Simulation summary

beta-gallium oxide, complex formed by a C atom occupying an O lattice site and a C atom occupying an O lattice site, charge -2, on the O site with 3 Ga at 1.84 to 1.94 Å, atom: O with 4 Ga at 1.89 to 2.28 Å, 2.8 Å from the defect
functional: HSE06 ΔSCF on r²SCAN geometries
remark: such values missed their lab check
O 1s core-level shift relative to the same site in the perfect crystal: -1.30 eV
O 1s binding energy minus its site-averaged value in the defect-free lattice: -1.20 eV

non-crystalline In–Ga–Zn oxide with [In]:[Ga]:[Zn] = 1:1:4, O atom (of those within 4 Å) whose 1s level changes most at an O vacancy (charge 0)
functional: r²SCAN ΔSCF
remark: not checked against measurements; a learned potential made the glass; some sites may ionize in a larger cell; some sites include a lasting rearrangement of the glass
mean O 1s binding energy of 16 sites minus that of all O atoms in the defect-free film: -0.06 eV
ΔBE(O 1s) relative to the O mean in the defect-free film (min of 16 sites): -0.61 eV
Eb(O 1s, highest of 16 sites) − Eb(O 1s, defect-free film mean): 0.44 eV
1σ spread of the O 1s core-level binding-energy shift over 16 sites: 0.34 eV
O 1s XPS binding energy shift from the oxygen average of the defect-free film, mean of the 4 sites coordinated to 1 Ga and 3 Zn: 0.12 eV
average O 1s chemical shift for oxygen bonded to 4 Zn (4 sites, relative to the mean oxygen binding energy in the defect-free film): -0.07 eV

m-hafnium oxide, C atom occupying an O lattice site, charge -2, on the O site with 4 Hf at 2.14 to 2.25 Å, atom: O with 3 Hf at 1.99 to 2.17 Å, 2.6 Å from the defect
functional: HSE06 ΔSCF on r²SCAN geometries
remark: such values missed their lab check
O 1s core-level shift relative to the same site in the perfect crystal: -0.80 eV
O 1s binding energy minus its site-averaged value in the defect-free lattice: -1.06 eV

amorphous InGaZnO4 (cooled at 3 K/ps), O atom (neighbours Zn at 2.03 Å (which has 4 O), In at 2.14 Å (5 O), In at 2.16 Å (5 O), In at 2.20 Å (6 O)), defect-free, quenched sample 2
functional: LAK ΔSCF on r²SCAN geometries
remark: not checked against measurements; a learned potential made the glass
oxygen 1s core-level binding energy minus its mean value in the film without defects: 0.51 eV